* rhombohedral SnAl₂GaKP₄ (No. 160): r2SCAN+rVV10 phononic thermal conductivity κ$_{ph}$ parallel to the crystallographic a axis at 300 K from the BTE at the r2SCAN level 13.75 W/m·K, lattice contribution to the thermal conductivity along b at 300 K (Boltzmann transport, r2SCAN meta-GGA) 13.75 W/m·K, lattice thermal conductivity along [001] at 300 K obtained by solving the BTE with r2SCAN force constants 2.18 W/m·K, phonon mean free path at 50% cumulative lattice thermal conductivity at 300 K (BTE, r2SCAN) 37.9 nm, isotropic average of the lattice thermal conductivity tensor at 300 K without isotopic disorder (phonon Boltzmann equation, r2SCAN meta-GGA) 10.30 W/m·K, 4-phonon to total scattering rate ratio for heat-carrying modes (phonon BTE, r2SCAN, 300 K) 10.7 %
* SnPbGeTe$_{3}$ (Cm): r2SCAN+rVV10 phononic thermal conductivity κ$_{ph}$ parallel to the crystallographic a axis at 300 K from the BTE at the r2SCAN level 0.74 W/m·K, lattice contribution to the thermal conductivity along b at 300 K (Boltzmann transport, r2SCAN meta-GGA) 1.10 W/m·K, lattice thermal conductivity along [001] at 300 K obtained by solving the BTE with r2SCAN force constants 0.90 W/m·K, phonon mean free path at 50% cumulative lattice thermal conductivity at 300 K (BTE, r2SCAN) 8.4 nm, isotropic average of the lattice thermal conductivity tensor at 300 K without isotopic disorder (phonon Boltzmann equation, r2SCAN meta-GGA) 0.92 W/m·K, 4-phonon to total scattering rate ratio for heat-carrying modes (phonon BTE, r2SCAN, 300 K) 13.7 %
* In$_{4}$TeSe$_{2}$ (Pnnm): r2SCAN+rVV10 (remark: without scattering by electrons) phononic thermal conductivity κ$_{ph}$ parallel to the crystallographic a axis at 300 K from the BTE at the r2SCAN level 0.44 W/m·K, lattice contribution to the thermal conductivity along b at 300 K (Boltzmann transport, r2SCAN meta-GGA) 0.59 W/m·K, lattice thermal conductivity along [001] at 300 K obtained by solving the BTE with r2SCAN force constants 1.07 W/m·K, isotropic average of the lattice thermal conductivity tensor at 300 K without isotopic disorder (phonon Boltzmann equation, r2SCAN meta-GGA) 0.70 W/m·K, largest eigenvalue of κ$_{lat}$ (r2SCAN, phonon BTE, T = 300 K) 1.07 W/m·K
* WYBaRbO$_{6}$ (P4$_{2}$/mmc): r2SCAN phononic thermal conductivity κ$_{ph}$ parallel to the crystallographic a axis at 300 K from the BTE at the r2SCAN level 4.09 W/m·K, lattice contribution to the thermal conductivity along b at 300 K (Boltzmann transport, r2SCAN meta-GGA) 4.09 W/m·K, lattice thermal conductivity along [001] at 300 K obtained by solving the BTE with r2SCAN force constants 4.13 W/m·K, phonon mean free path at 50% cumulative lattice thermal conductivity at 300 K (BTE, r2SCAN) 13.0 nm, isotropic average of the lattice thermal conductivity tensor at 300 K without isotopic disorder (phonon Boltzmann equation, r2SCAN meta-GGA) 4.13 W/m·K, 4-phonon to total scattering rate ratio for heat-carrying modes (phonon BTE, r2SCAN, 300 K) 11.7 %